When ZrCo6Ge4Si2 [P-6m2, No. 187] (+3% biaxial strain in the (0001) plane) is calculated with DFT-LDA, the density of states within about 0.4 eV of the Fermi level is 0.724 states/eV per atom. We ran MVS on HfTaTeSSe2 [Pm, No. 6] (+2.4% biaxial strain in the (001) plane) and found that its density of states within about 0.4 eV of the Fermi level is 0.456 states/eV per atom.